DFT results

r²SCAN predicts that W segregant at the N-terminated Cu(111)/TiN(111) coincidence interface (ground-state solute site, one solute per 0.66 nm² of interface, lattice-matched at 4:3 surface cells with a 30° twist, TiN strained by -2.4% and -2.4%) (remark: an idealized interface, with no sites tried inside the TiN; the two sides sheared, so it depends on the coverage) has a shortest W-N distance from the solute of 1.97 Å, a shortest W-Cu distance from the solute of 2.57 Å, a Bader charge of the W solute of 1.50 e, a Hirshfeld magnetic moment of the W solute of 0.00 μB and a Voronoi volume of the W solute of 10.9 Å³.